Simulation summary

PBEsol gives VMn2Zn (P4/mmm) (remark: doubtful) an elastic constant C12 of 121.3 GPa, an elastic constant C13 of 118.2 GPa, an elastic constant C33 of 257.1 GPa, an elastic constant C44 of 99.88 GPa, a largest spin moment on one atom of 1.880 μB and a Poisson's ratio (Hill average) of 0.269.
PBEsol predicts that intermetallic MgVCo₂ (P4/mmm) has an elastic constant C12 of 108.4 GPa, an elastic constant C13 of 102.8 GPa, an elastic constant C33 of 172.5 GPa, an elastic constant C44 of 82.60 GPa, a largest spin moment on one atom of 0.498 μB and a Poisson's ratio (Hill average) of 0.284.